Calculated properties

compound; symmetry; theory; ρ [g/cm^3]; average nearest-neighbor distance ⟨dNN⟩ [Å]; lattice constant a [Å]; b-axis length [Å]; cell parameter along the c axis [Å]; avg. NN distance at the Ni site (12 neighbors) [Å]; observed
NiAl3; Imm2; PBE; 3.951; 2.473; 3.056; 8.098; 4.744; 2.743; NiAl3 (Pnma): density = 4 g/cm³